crystal, symmetry, case, functional, remark, defect formation energy [eV]
SnSi2C3, "P3m1, no. 156", "neutral C on the Si site (site 2 of 2), 24-atom cell, μi = μi(pure element)", MS2, doubtful: it includes the strain energy of another functional's geometry, 5.11
LiAg3O2, Ibam, "neutral Ag vacancy (8-fold site), 24-atom cell, from the pure elements", DFT (PBE), -, 0.70
CoAuAl3, "P3m1, no. 156", "neutral vacancy on the Al sublattice (9-fold site), 30-atom cell, μi = μi(pure element)", PET-MAD-S 1.6 (machine-learned potential), -, 2.52
SbSeBr (antimony selenobromide), "Pnma, no. 62", "neutral Br on the Se site, 24-atom cell, μi = μi(pure element)", PBE+D3(BJ), -, 0.43
B2 CoAl, Pm-3m, "neutral Co vacancy, 32-atom cell, Co-rich", DFT-LDA, doubtful: it includes the strain energy of another functional's geometry, 1.51
cubic spinel zinc indate, -, "neutral Zn on the In site, 28-atom cell, μi = μi(pure element)", DFT (PBE), -, 2.12
MgZnO2, P-4m2, "neutral Mg-on-Zn antisite, 32-atom cell, from the pure elements", LAK, doubtful: it includes the strain energy of another functional's geometry, -2.23
Cd7S5Se2, R3m, "neutral Cd interstitial, 42-atom cell, from the pure elements", r2SCAN+rVV10, doubtful: it includes the strain energy of another functional's geometry, 2.08
ZnGeN2 (zinc germanium nitride), "P3m1, no. 156", "neutral N interstitial, 36-atom cell, μi = μi(pure element)", PBE+D3, doubtful: it includes the strain energy of another functional's geometry, 3.39
K6Si2O7, "P2_1/c, no. 14", "neutral H at an interstitial site, 30-atom cell, μi = μi(pure element)", DFT (PBEsol), -, 1.99
GeO, P4/nmm, "neutral Ge vacancy, 32-atom cell, Ge-rich", SevenNet-0 (machine-learned potential), doubtful: it includes the strain energy of another functional's geometry, -0.23
ordered Sn0.25Si1.25Ge0.5C, "P1, no. 1", "neutral vacancy on the Ge sublattice (next to 4 Si), 24-atom cell, μi = μi(pure element)", optB88-vdW, doubtful: it includes the strain energy of another functional's geometry, -0.01